Simulation summary

Formula & Symmetry & System & Functional & Result \\
\hline
Li10Hg2S7 & Fmm2 & - & r2SCAN meta-GGA & density ρ 3.39 g/cm^3; signed distance to the hull of all other phases (positive above) 54 meV atom⁻¹; cohesive energy 3.16 eV/atom \\
TiTaFeB2 & Cmmm & - & r2SCAN meta-GGA & mean atomic volume 11 Å^3/atom \\
Lu2Au & P-62m & treated as non-magnetic & r2SCAN meta-GGA & E_f -0.6 eV/atom \\
LaIrGe & I4_1md & - & r2SCAN meta-GGA & mean atomic volume 23 Å^3/atom \\
TbRhSb & P6_3mc & - & r2SCAN meta-GGA & density ρ 9.82 g/cm^3; electronic density of states at the Fermi level N(E_F) 0.637 per eV per atom \\
Ga2SiBr6 & P-1 & - & r2SCAN+D4 & mean atomic volume 35 Å^3/atom \\
Sr2Fe3O3S2 & Pbam & - & r2SCAN meta-GGA & mean atomic volume 15 Å^3/atom \\
scheelite-type HfSiO4 & I4_1/a & - & HSE06 hybrid DFT & calculated smallest direct band-gap energy E_g,dir 6.90 eV \\
RhP2O7 & P2_1 & - & r2SCAN meta-GGA & mean atomic volume 13 Å^3/atom \\
MnTi3N3 & P4/mmm & - & r2SCAN meta-GGA & max. atomic moment 2.55 μB; saturation magnetic polarisation J_s 0.00 T; absolute value of the spin polarization at E_F 0.0 %; E(lowest non-FM order) − E(FM) -18 meV per magnetic atom \\
Sc2Zr3Sb3 & P6_3/mcm & - & r2SCAN meta-GGA & mean atomic volume 22 Å^3/atom \\
SrCaMgP2 & Cmc21 & - & HSE06 hybrid DFT & E_f -1.1 eV/atom \\
CrV2O6 & P4_2/mnm & - & r2SCAN+U & magnetization M 0.4 Bohr magnetons per atom \\
hexagonal TlNiF3 & P63/mmc & - & r2SCAN meta-GGA & mean atomic volume 14 Å^3/atom \\
Zr2Se3S & P-3m1 & - & r2SCAN+rVV10 & mean atomic volume 25 Å^3/atom \\
NaBaInAs2 & I-4m2 & - & HSEsol & calculated band-gap energy 0.2 eV \\
Tl2Ag3InTe4 & Pmc2_1 & - & r2SCAN+rVV10 & mean atomic volume 30 Å^3/atom \\
Al3BC2 & P-3m1 & - & HSE06 hybrid DFT & calculated band-gap energy 0.9 eV \\
CsCrBr2Cl & P4/mbm & - & r2SCAN+U+rVV10 & magnetization M 0.0 Bohr magnetons per atom \\
CoNiSb2 & P-3m1 & double counting: fixed, kelvin: 600 & PBEsol+DMFT at 600 K with a fixed double counting & magnetic-ion share of the DMFT DOS at the gap edge where that share is smaller (0 if gapless or if a wide band sets the gap) 0.0 % \\
HgSiN2 & Pna2_1 & - & r2SCAN meta-GGA & magnetization M 0.0 Bohr magnetons per atom \\
Lu2YIr & Pnma & - & r2SCAN meta-GGA & mean atomic volume 25 Å^3/atom \\
RbLuHfO4 & Pbcm & - & HSEsol & calculated band-gap energy 5.4 eV \\
Cu3VO4 & I-42m & - & r2SCAN+U & E_f -1.3 eV/atom \\
MnNbBr6 & P312 & double counting: following, kelvin: 600 & PBEsol+DMFT at 600 K, paramagnetic & DMFT band gap in the paramagnetic phase 0.0 eV; maximum persistent local magnetic moment along one axis in the paramagnetic state (DMFT) 4.8 μB; largest unscreened (instantaneous) local moment along one axis within DMFT 4.84 μB \\
TiNbSi & P-62m & - & DFT (PBE) & E_f -0.7 eV/atom \\
Co4Ga4Ge & R-3m & - & r2SCAN meta-GGA & rigidity modulus 89 GPa; Young's modulus E 230 GPa \\
NaNbS2 & P6_3/mmc & - & HSE06+D3 & magnetization M 0.0 Bohr magnetons per atom \\
Ba3Gd4O9 & R3 & - & DFT (PBE) & mean atomic volume 18 Å^3/atom \\
CsRbPtCd & F-43m & - & r2SCAN meta-GGA & mean atomic volume 36 Å^3/atom \\
CaCu4P2 & R-3m & - & DFT (PBE) & mean atomic volume 15 Å^3/atom \\
CaFeVO5 & P-1 & - & r2SCAN+U & magnetization M 0.0 Bohr magnetons per atom \\